r2SCAN molecular dynamics predicts that the recoil ejection of Al from the surface of clean (111) surface of aluminum (kick 25° from the outward normal at a random open azimuth to the Al atom, which has 9 Al-Al bonds to the surface and is outermost, 0.83 nm² cell at 0 K, one trajectory after a recoil of 5.38 eV) has a peak retarding force on the recoiling aluminum atom of 1.18 eV/Å, a vertical distance risen by Al at the point of strongest force of 2.96 Å, a polar emission angle as the Al comes clear of the surface of 51 °, a lateral translational energy of Al upon detachment from the surface of 0.63 eV, a total kinetic energy of the slab atoms at the moment the Al comes clear of 0.12 eV and a maximum atomic displacement in the slab as the Al atom clears the surface of 0.51 Å.